Calculations on Ti$_\text{i}$ in ZnTe (zinc telluride) with HSE06 (remark: a lower state may be missing; this method missed its lab check on levels) yield a FWHM at 300 K of the luminescence from electron capture by a centre of charge +2 of 0.21 eV.

Calculations on an O atom (of a hydroxyl; neighbours Zn at 1.93 Å (which has 4 O), Zn at 2.04 Å (4 O), In at 2.23 Å (6 O); H at 0.999 Å; 1.0 Å from the defect) at interstitial H (charge -1; as a hydroxyl; nearest metals Ga at 2.3 Å, Zn at 2.5 Å, Zn at 2.6 Å, In at 3.0 Å and Zn at 3.1 Å) in amorphous InGaZnO4 (cooled at 3 K/ps) with HSE06 on r2SCAN geometries (remark: such values missed their lab check; a learned potential made the glass; it may ionize in a larger cell; metals trap two of the electrons, and in HSE06 such forms are almost never as stable as charge +1) yield a ¹⁷O QCC (C_Q) of -4.54 MHz and a quadrupolar asymmetry parameter η$_Q$ of 0.26.

With LDA, we obtain for tetragonal Hf$_{0.5}$Zr$_{0.5}$O$_2$ (P42/nmc) whose cation sites are 6.25% Gd and 6.25% Ga and whose O sites are 3.12% vacant for charge compensation (fully relaxed, single Hf$_{14}$Zr$_{14}$Gd$_2$Ga$_2$O$_{62}$ SQS) (remark: not checked against measurements) a ⟨ε$_∞$⟩ of 5.24.

Calculations on the reaction SiMe3Cl → SiMe3* + Cl* (dissociative adsorption) on bare α-Al2O3(0001) (1.37 nm² cell) with HSE06-D3(BJ)//r2SCAN+rVV10 (remark: r2SCAN+rVV10 missed its lab check on barriers) yield an activation energy with respect to the adsorbed reactant of 1.24 eV, an E$_{TS}$ relative to separated reactants of -0.07 eV and an energy barrier of the reverse step of 1.96 eV.

With r²SCAN, we obtain for Mg on Si's site next to interstitial C in 4H-SiC [P63mc] (4H polytype, charge 0, C1 symmetry, local vibrational mode: the 2nd highest of 2, an asymmetric Si-C-Si stretch, in a phonon gap) (remark: its lab check passed, but had no case like this; the structure may be metastable in r2SCAN) a harmonic isotopic shift Δν relative to ¹²C on ¹³C labeling of the defect's C atom of -13.6 cm-1.

With PBEsol, we obtain for the polar Pca2₁ phase of ZrO$_2$ with 3.12 cat.% Zn and compensating vacancies on 1.56% of O sites (zero pressure, single Zr$_{31}$ZnO$_{63}$ SQS realization, uniform (no nucleation or domain walls) switching through the tetragonal phase) (remark: the same calculation in r2SCAN+rVV10 missed its lab check; real films switch at far lower fields) an intrinsic coercive field from the maximum slope of the switching path, forward of 8.2 MV/cm and a homogeneous-switching coercive field from the path's steepest slope, backward of 6.7 MV/cm.

With r²SCAN, we obtain for As$_\text{i}$ in ferroelectric lithium metaniobate a shortest As–O bond length, q = -1 of 2.05 Å.

Calculations on an O atom (bonded to 3 In and 1 Zn; 3.36 Å from the defect) at an O vacancy holding two H (charge +2; as one H on metal and a hydroxyl; the missing O was bonded to 2 In and 2 Zn; nearest metals In at 2.0 Å, Zn at 2.2 Å, In at 2.4 Å, Zn at 2.7 Å and Zn at 3.1 Å) in In-Ga-Zn oxide (amorphous, 3:1:1 metal atomic ratio) with LAK on r2SCAN geometries (remark: such values missed their lab check; a learned potential made the glass; the sign means little, as η is near 1) yield a ¹⁷O QCC (C_Q) of -1.99 MHz.